DFT results

PBEsol run on Si3N4, (0001) film, about 7 Å thick, with As for the outermost N finished: electron affinity = 4.18 eV
HSE06@PBE run on indium gallium sulfide (In2GaS3), ultrathin sheet finished: electron affinity = 3.85 eV
PBEsol run on (001)-oriented alpha-CsReO4 surface (space group I4_1/amd), 7.3 Å film finished: electron affinity = 2.98 eV
HSEsol run on LaOBiS2, ultrathin sheet finished: electron affinity = 4.37 eV
PBE run on rhombohedral MoSe2, ultrathin sheet, 1 layer finished: electron affinity = 3.95 eV
vdW-DF2 run on MoO2Br2 (space group Cc), sheet, 2 layers finished: electron affinity = 5.92 eV
LDA run on magnesium scandium gallium oxide (MgScGaO4) (space group R3m), (11-20) face, 6.6 Å film finished: electron affinity = 3.00 eV
PBEsol run on (100)-oriented ordered GaP0.8Sb0.2 surface (space group Imm2), 4.0 Å film finished: electron affinity = 3.62 eV
HSE06@PBE run on (11-20)-oriented ordered NaCl0.5Br0.5 surface (space group R-3m), 11.9 Å film finished: electron affinity = 1.68 eV
PBE run on cesium rubidium tin bromide (CsRbSnBr6) (space group F-43m), (110) face, 15.7 Å film finished: electron affinity = 5.14 eV
PBEsol run on SnGeSSe (space group R3m), (11-20) surface, 8.0 Å film finished: electron affinity = 3.98 eV
HSE06@PBE run on AgAlO2 (space group Pna21), (010) surface, 10.3 Å film finished: electron affinity = 4.89 eV
PBE+D3 run on (010)-oriented BaPSe3 surface (space group P2_1/c), 8.1 Å film finished: electron affinity = 4.18 eV
PBEsol run on hafnon (HfSiO4), (110) face, 6.9 Å film finished: electron affinity = 3.38 eV
PBE0@PBE run on gallium sulfide (GaS) (space group P6_3mc), ultrathin sheet, 1 layer finished: electron affinity = 3.20 eV
PBE run on (100)-oriented ordered Si0.5Ge0.5O2 surface (space group P2_1), 4.4 Å film finished: electron affinity = 4.49 eV
PBE run on (100)-oriented Si2CGe surface (space group Pmn2_1), 8.5 Å film finished: electron affinity = 4.55 eV
LDA run on MgSn2GeO4 (space group Pm), ultrathin sheet, 1 layer (remark: doubtful) finished: electron affinity = 2.47 eV
LDA run on 2H-WSSe, ultrathin sheet, 1 layer (remark: doubtful) finished: electron affinity = 3.55 eV
vdW-DF-cx run on lanthanum iodide (LaI3) (space group R-3), ultrathin sheet, 2 layers finished: electron affinity = 3.81 eV
r2SCAN+rVV10 run on ordered HfS0.5SeTe0.5 (space group Pm), ultrathin sheet, 4 layers (remark: doubtful) finished: electron affinity = 5.02 eV
LDA run on BN (space group P-6m2), ultrathin sheet, 2 layers (remark: doubtful) finished: electron affinity = 1.82 eV [measured: BN (cubic, F-43m): electron affinity = -0.3 eV]
LDA run on rock-salt CsBr (space group Fm-3m), (001) surface, 3.6 Å film finished: electron affinity = 0.57 eV
r2SCAN run on calcium cadmium oxide (Ca3CdO4) (space group P4/mmm), (110) face, 11.9 Å film finished: electron affinity = 1.88 eV
PBE0@PBE run on hafnium tin sulfide (HfSnS4) (space group Imma), (110) face, 5.1 Å film finished: electron affinity = 4.09 eV
rev-vdW-DF2 run on GeSb2Te4 (space group R3m), ultrathin sheet, 1 layer (remark: doubtful) finished: electron affinity = 4.38 eV
PBEsol run on (001)-oriented alpha-cristobalite-like CO2 surface (space group P4_12_12), 5.6 Å film finished: electron affinity = 3.65 eV
vdW-DF-cx run on ordered GeS0.5Se0.5 (space group P2_1/m), ultrathin sheet, 2 layers finished: electron affinity = 3.66 eV
PBE run on (010)-oriented Sb2SeTe2 surface (space group Cm), 8.4 Å film finished: electron affinity = 4.02 eV
optB86b-vdW run on BiSbSTe2 (space group R3m), ultrathin sheet, 3 layers (remark: doubtful) finished: electron affinity = 4.20 eV
PBE0@PBE run on barium magnesium phosphide (BaMg2P2) (space group P-3m1), (11-20) face, 11.0 Å film finished: electron affinity = 2.20 eV
r2SCAN run on (010)-oriented ordered Zr0.5Ti0.5S2 surface (space group P2_1/m), 3.7 Å film finished: electron affinity = 4.95 eV